Computed values

When rhombohedral As2Ge3Te6 (space group R-3m, rhombohedral) is calculated with r²SCAN+rVV10, the cell volume per atom is 27.1 Å³ per atom.
We ran r2SCAN on the (01-12) surface plane of rhombohedral scandium oxide (space group R-3c, rhombohedral) and found that its surface energy γ is 1.35 J m⁻².
When the (3 1 -2) surface plane of monoclinic PSe4Th5 (space group C2/m, monoclinic) is calculated with r2SCAN, the surface energy γ is 0.73 J m⁻².
We ran r2SCAN on monoclinic ordered Mg1.5Cd0.5Au3 (space group P2_1/m, monoclinic) and found that its magnetic moment per atom is 0.00 Bohr magnetons per atom.
We ran the study of doping limits (r²SCAN+rVV10, against HSE06's band edges) on monoclinic disodium cyanamide (space group C2/m, monoclinic) and found that its n-type doping limit below the conduction band minimum is 0.44 eV, its VBM-referenced Fermi energy at the hole-doping limit is 1.08 eV and its higher of the two doping limits, each measured into the gap from its band edge is 1.08 eV.
When rhombohedral La3Pd4 (space group R-3, rhombohedral) is calculated with PBEsol, the mass density is 8.88 g/cm^3, the formation energy ΔEcp relative to the most competing phases is 7 meV per atom and the DOS at the Fermi level is 0.61 per eV per atom.
We ran optB86b-vdW on SrBi4Te7 (space group P-3m1) and found that its magnetic moment per atom is 0.00 Bohr magnetons per atom.
When the (1 1 2) surface plane of orthorhombic MgPdSr (space group Pnma, orthorhombic) is calculated with r2SCAN, the WF is 3.06 eV.